tetragonal MgIrAuIn intermetallic in P4mm | r²SCAN | 11 component of the elastic stiffness tensor in Voigt notation: 184 GPa | 12 component of the elastic stiffness tensor in Voigt notation: 101 GPa | 13 component of the elastic stiffness tensor in Voigt notation: 107 GPa | 33 component of the elastic stiffness tensor in Voigt notation: 135 GPa | 44 component of the elastic stiffness tensor in Voigt notation: 34.2 GPa | 66 component of the elastic stiffness tensor in Voigt notation: 70.6 GPa
cubic copper gallium oxide CuGa5O8 in F-43m | r²SCAN | O 2p electron count per atom (filled states): 4.9 | centre of gravity of the occupied O 2p states with respect to the Fermi energy: -5.88 eV
rhombohedral Sc8Ge3SiTe4 in R-3m | r²SCAN | EFG V_zz (Si): 0.05 ×10²¹ V/m² | η_Q(Si): 0.00
hexagonal lanthanum gallium telluride La10Ga3Te3 in P-62m | r²SCAN | DOS(E_F) (with SOC): 0.86 per eV per atom
Zr6IrPd in I4/mmm | r²SCAN | Fermi-level density of states: 0.87 per eV per atom
orthorhombic ZrAuGaAl intermetallic in Pmmm | r²SCAN | shear modulus G: 59.5 GPa | elastic modulus: 154 GPa | Poisson ratio: 0.30 | mass density: 9.17 g/cc | bulk modulus: 126 GPa | Ranganathan–Ostoja-Starzewski anisotropy index: 0.26
monoclinic ordered VW1.5Mo0.5 in C2/m | r²SCAN | ε_2^inter(0.5 eV): 66 | ε_2^inter(0.75 eV): 41 | ε_2^inter(1 eV): 36 | ε_2^inter(1.25 eV): 36 | ε_2^inter(1.5 eV): 32 | ε_2^inter(2 eV): 25
tetragonal La2Zn4In3Ga intermetallic in P-4m2 | r²SCAN | hyperbolic spectral bandwidth Δ(ħω): 0.00 eV | avg. Im ε_inter for λ from 800 to 2500 nm: 30
tetragonal indium vanadium chloride In4VCl6 in P4/mnc | r2SCAN+U+rVV10 | enthalpy of formation: -1.12 eV/atom
trigonal sodium cadmium plutonium chloride NaCdPuCl6 in P-31c | r2SCAN+rVV10 | hull distance: 43 meV atom⁻¹ | crystal binding energy relative to isolated atoms: 3.59 eV/atom | mass density: 4.07 g/cc | SOC-corrected formation energy: -2.016 eV/atom
PdAsTe4 in P2/m | r2SCAN+rVV10 | atomic volume: 26.9 Å3/atom
LuTaB4 in Immm | r²SCAN | Fermi-level density of states: 0.12 per eV per atom
tetragonal titanium vanadium gold nitride Ti2VAuN in P4/mmm | r2SCAN + SOC | m_orb(V) for M ∥ c: 0.006 μB | V orbital magnetic moment (spin quantization axis along a): -0.018 μB
triclinic nickel vanadium oxide NiV3O8 in P1 | r2SCAN+U | m_e*: 4.70 m_0
rhombohedral Rh2Bi3 intermetallic in R-3c | r²SCAN | EFG V_zz (Rh): 0.16 ×10²¹ V/m² | η_Q(Rh): 0.08 | EFG V_zz (Bi): 55.7 ×10²¹ V/m² | η_Q(Bi): 0.24 | Bi quadrupolar coupling constant C_Q (absolute value): 568 MHz | highest Bi NQR frequency: 94.3 MHz
orthorhombic Cu3PSe2S2 in Pmn21 | GW (G0W0 from r2SCAN) | quasi-particle pole strength at the valence band top: 0.72 | quasiparticle renormalization factor Z at the CBM: 0.76
tetragonal strontium nickel palladium antimonide Sr2NiPd3Sb4 in P-4m2 | r²SCAN | real part of the dielectric constant at a wavelength of 633 nm: -4.4 | optical dielectric constant (imaginary part, 633 nm): 7.6
CrSnO2 in P63/mmc | r2SCAN+U | d(log moment)/d(log volume): 0.24 | bulk modulus: 148 GPa
trigonal cesium rubidium aluminum fluoride CsRbAlF6 in P3m1 | r²SCAN | F 2p electron count per atom (filled states): 5.7 | centre of gravity of the occupied F 2p states with respect to the Fermi energy: -1.45 eV
Sr2Ca8Mg in P4/mmm | r²SCAN | average QTAIM atomic volume of Sr: 31.9 Å³ | average QTAIM atomic volume of Ca: 43.6 Å³ | average QTAIM atomic volume of Mg: 82.2 Å³
monoclinic Sc5GeTe5 in C2/m | r2SCAN+rVV10 | atomic volume: 26.2 Å3/atom
cubic samarium copper antimonide Sm3Cu3Sb4 in I-43d | r²SCAN (remark: 4f levels left out) | band-gap shift per unit pressure: -1.3 meV/GPa | theoretical hydrostatic deformation potential of the gap (dE_g/dlnV): 0.11 eV | theoretical a_V (lowest direct gap): -0.70 eV | bulk modulus: 80.7 GPa
tetragonal Zr12TiZn3 intermetallic in P4/mmm | r²SCAN | real part of the dielectric constant at a wavelength of 633 nm: -7.2 | optical dielectric constant (imaginary part, 633 nm): 22
monoclinic sodium cerium neptunium sulfide Na2Ce2NpS6 in C2/m | r2SCAN+rVV10 | m_e*: 19.00 m_0
trigonal copper niobium telluride CuNb2Te4 in P3m1 | r2SCAN+rVV10 | R at λ = 450 nm: 38 % | R at λ = 550 nm: 43 % | R at λ = 633 nm: 42 % | R at λ = 650 nm: 41 %
hexagonal thulium cobalt boride TmCo3B2 in P6/mmm | r²SCAN | average QTAIM atomic volume of Tm: 13.1 Å³ | average QTAIM atomic volume of Co: 11.1 Å³ | average QTAIM atomic volume of B: 8.3 Å³
monoclinic ScNb(PO4)2(SO4) in Cc | r²SCAN | average QTAIM atomic volume of Sc: 8.2 Å³ | average QTAIM atomic volume of Nb: 9.1 Å³ | average QTAIM atomic volume of P: 2.8 Å³ | average QTAIM atomic volume of S: 3.4 Å³ | average QTAIM atomic volume of O: 16.6 Å³
orthorhombic manganese indium fluoride MnIn2F5 in Pbcn | HSE06 | theoretical direct gap E_g^dir: 0.50 eV
tetragonal CeTcPH in P4/nmm | r²SCAN | atomic volume: 15.8 Å3/atom
monoclinic La4SnAsTe2 in P2/m | r2SCAN+rVV10 | atomic volume: 33.2 Å3/atom
triclinic C20H16N4O16Pr2 in P-1 | r2SCAN+rVV10 (remark: 4f levels left out) | theoretical a_V (lowest direct gap): 0.57 eV | bulk modulus: 33.8 GPa
Y6SiTe3S2 in C2/m | r2SCAN+rVV10 | EFG V_zz (Si): 0.10 ×10²¹ V/m² | η_Q(Si): 0.29 | EFG V_zz (S): -0.12 ×10²¹ V/m² | η_Q(S): 0.16 | S quadrupolar coupling constant C_Q (absolute value): 0.205 MHz | highest S NQR frequency: 0.103 MHz